DFT (r2SCAN) predicts that CuGe2As3 (Imm2, no. 44) has a Re(ε) at 633 nm of 11 and an imaginary part of the relative permittivity at 633 nm of 12.

DFT (r2SCAN) gives Y3In11 (Immm) a Re(ε) at 633 nm of -13 and an imaginary part of the relative permittivity at 633 nm of 28.

DFT (r2SCAN) predicts that the Y-Pd-Pt compound YPdPt4 (P-6m2, no. 187) has a Re(ε) at 633 nm of -9.0 and an imaginary part of the relative permittivity at 633 nm of 21.

DFT (r2SCAN) predicts that the Hf-Pd-Al compound HfPdAl (Pnma, no. 62) has a Re(ε) at 633 nm of -3.8 and an imaginary part of the relative permittivity at 633 nm of 17.

DFT (r2SCAN) predicts that the Ta-Al compound Ta3Al2 (P4_132, no. 213) has a Re(ε) at 633 nm of 4.5 and an imaginary part of the relative permittivity at 633 nm of 30.

DFT (r2SCAN) predicts that ZnAl5S8 (F-43m) has a Re(ε) at 633 nm of 3.3 and an imaginary part of the relative permittivity at 633 nm of 0.34.

r2SCAN+rVV10 predicts that Y2BiSe (R-3m) has a Re(ε) at 633 nm of 5.2 and an imaginary part of the relative permittivity at 633 nm of 7.0.

DFT (r2SCAN) predicts that indium gallium oxide (InGaO2) (R-3m, no. 166) has a Re(ε) at 633 nm of 10 and an imaginary part of the relative permittivity at 633 nm of 9.4.

DFT (r2SCAN) predicts that the Tm-Au-Al compound TmAu3Al7 (R-3c, no. 167) has a Re(ε) at 633 nm of 9.6 and an imaginary part of the relative permittivity at 633 nm of 34.

DFT (r2SCAN) predicts that SrLaN4 (C2) has a Re(ε) at 633 nm of -3.6 and an imaginary part of the relative permittivity at 633 nm of 0.93.

DFT (r2SCAN) predicts that the Mo-Ni-Ir compound Mo2Ni6Ir (Fmmm, no. 69) has a Re(ε) at 633 nm of -4.8 and an imaginary part of the relative permittivity at 633 nm of 33.

DFT (r2SCAN) gives the Mg-Au-Ga compound Mg4Au2Ga (R-3m, no. 166) a Re(ε) at 633 nm of -28 and an imaginary part of the relative permittivity at 633 nm of 24.